optB88-vdW//rev-vdW-DF2 predicts that the reaction AlH3Br* + WBr4* → WHBr4* + AlH2Br* on W(110) (remark: the same calculation in rev-vdW-DF2 missed its lab check; the path may rise further; only an estimate, as no saddle converged; a reactant or product has no intact minimum) has an activation energy relative to the separately adsorbed reactants of 0.64 eV. LAK on r²SCAN geometries predicts that an O atom (bonded to 3 In and 1 Zn; 3.74 Å from the defect) at an O vacancy holding two H (charge +2; as one H on metal and a hydroxyl; the missing O was bonded to 3 In and 1 Zn; nearest metals Zn at 2.1 Å, In at 2.1 Å, In at 2.2 Å, In at 2.7 Å and Zn at 2.8 Å) in amorphous In-Zn-O with In:Zn = 1:3 (remark: such values missed their lab check; a learned potential made the glass) has an oxygen-17 quadrupolar coupling C_Q of -1.46 MHz. HSE06 ΔSCF on r²SCAN+rVV10 geometries predicts that an O atom (in Cl2HMoO2; bonded to Mo) of reacted MoO2Cl2 (split into Cl2MoO (on H and Si) and O (on Si)) on Si(111), with one H on each top Si atom (coverage 0.87 per nm²) (remark: not checked against measurements; other products may be lower; less sure, as electrons probably drifted into a level that the hole pulls down) has an O 1s binding energy minus that of O bonded to Mo in gaseous MoO2Cl2 of -2.86 eV. DFT (r2SCAN) predicts that Zr at an Ta site in a-TaN (arithmetic mean over sites) (remark: a learned potential made the glass) has a Bader effective charge of Zr, positive for electron loss of 1.84 e, a volume enclosed by the zero-flux surfaces around Zr of 11.8 Å^3, an atomic magnetic moment of Zr of 0.0 μB and a shortest Zr–X distance (X = any atom) of 2.12 Å. rev-vdW-DF2//r²SCAN+rVV10 gives the etch step *Al + *OH + HF(g) → *Al-F + H2O(g) (HF turning OH into H2O) on (10-10) surface of AlN with one OH bonded to each outermost aluminum atom and one H to each outermost nitrogen atom (computational cell spanning 0.93 nm² in the surface plane) (remark: not checked against measurements; the surface is metastable, as it has a lower form) an adsorption energy of the pre-reaction complex (negative if exothermic) of -0.74 eV, an overall reaction energy (isolated reactants to isolated products) of -0.40 eV, a ΔE_rxn (separated reactants → separated products, best site found) of -0.40 eV, a reaction energy from separated reactants to adsorbed products of -0.79 eV and a desorption energy E_des of the volatile product of 0.39 eV. HSE06 on r²SCAN geometries predicts that an O atom (bonded to 2 In, 1 Ga and 1 Zn; 3.86 Å from the defect) at an O vacancy holding two H (charge +2; as one H on metal and a hydroxyl; the missing O was bonded to 1 In, 1 Ga and 1 Zn; nearest metals Ga at 1.8 Å, In at 2.4 Å, Zn at 2.5 Å, Zn at 3.0 Å and Ga at 3.6 Å) in amorphous InGaZnO4 (remark: such values missed their lab check; a learned potential made the glass) has an oxygen-17 quadrupolar coupling C_Q of 2.57 MHz. RPBE predicts that Hf on Al's site in L12 Al3Sc (Pm-3m) (remark: not checked against measurements) has a minimum principal component of the elastic dipole tensor (positive = expansive) of 5.7 eV, a second-largest principal component of the elastic dipole tensor (positive if the defect expands the lattice) of 5.7 eV and a largest principal value of the elastic dipole tensor (positive for lattice expansion) of 8.2 eV. rev-vdW-DF2 predicts that an ordered monolayer of the carboxylic acid C7H6O2 (R-COOH → RCOO* + H*, R = phenyl, H* on a surface anion) on bare Cu2O(111) (3.23 molecules per nm², 1 per cell) (remark: this kind of calculation missed its lab check; a non-stoichiometric surface may be more stable; protons moved, so the layer isn't quite the equation's product; includes a rearrangement of the surface) has a ML thickness (top atom of uncoated substrate to top atom of film, leaving out H) of 6.0 Å. r²SCAN+rVV10 gives the reaction O-H* + CoCp(CO)2 → O-Co(CO)2* + CpH (CoCp(CO)2 = dicarbonyl(cyclopentadienyl)cobalt) on methylated amorphous SiO2 with 2.8 Si-CH3/nm² and 1.4 OH/nm² (model of SiOCH) (cell footprint 1.45 nm²) (remark: a structure isn't fully relaxed; one patch of a glass that a learned potential made; the slab may have a lower form) a Co-O distance of the bond formed in the reaction, in the product geometry of 1.73 Å. PBE0-D3(BJ)//ωB97X-D3(BJ) predicts that the reaction WO2S(g) + e⁻ → WOS⁺(g) + O(g) + 2e⁻ (remark: not checked against measurements) has a thermodynamic threshold (T = 0 K) of 14.59 eV. optB88-vdW//r²SCAN+rVV10 predicts that tetrakis(dimethylamido)hafnium adsorbed on a full inhibitor layer of HCOOH (bound by HCOOH → CHO2* + ½ H2; 7.6 per nm²), less one molecule per cell, on clean (0001) facet of Ru (cell footprint 1.57 nm²) (remark: not checked against measurements) has an adsorption energy of the intact molecule, negative when bound of -1.09 eV. r²SCAN+rVV10 on rev-vdW-DF2 geometries predicts that an ordered monolayer of the phosphonic acid C4H11O3P (R-PO(OH)2 → RPO3H* + ½ H2, R = butyl) on clean Cu(100) single-crystal surface (coverage 4.51 molecules nm⁻², 2 per surface cell) (remark: not checked against measurements) has a monolayer formation energy per molecule from the uncoated substrate and the vapor (negative values favorable) of -2.32 eV and a surface work function prior to functionalisation of 4.65 eV. DFT (r2SCAN) gives V_O near the a-Al2O3/a-InGaZn4O7 interface (0.1 Å into the amorphous Al2O3 from interface 1, total charge +2, reaction: H in the O vacancy + H on a nearby anion → the vacancy + H2) (remark: one path at one site in one model; an end point may not be fully relaxed; more than one step, with one saddle converged; the path dips below its start; not checked against measurements) a forward activation energy of 0.38 eV. ωB97M-V with measured sublimation enthalpies and rev-vdW-DF2's formation energy of the solid gives the reaction Cu(hfac)(vtms)(g) + 3/2 [AlCl3]2(g) + 7/2 H2(g) → CuAl2(s) + Al(hfac)Cl2(g) + vtms(g) + 7 HCl(g) (hfac: hexafluoroacetylacetonate, vtms: vinyltrimethylsilane, SiC5H12) (remark: this method missed its lab check) a ΔH(298 K) of reaction of 6.73 eV. ωB97X-D3(BJ) gives the gas-phase oxidative addition RhCl3 + HI → RhHCl3I (remark: a ground state's spin is unsure; a species has a lower, rearranged form) an entropy change of the reaction at 298 K and 1 bar of -128.4 J/(mol K) and a reaction zero-point energy change ΔE_ZPE of 8.9 kJ/mol. rev-vdW-DF2 gives the reaction CH2NC* → CHNC* + H* on Co/Si-terminated CoSi(100) (remark: this method missed its lab check) a reaction barrier measured from the adsorbed reactant of 0.45 eV.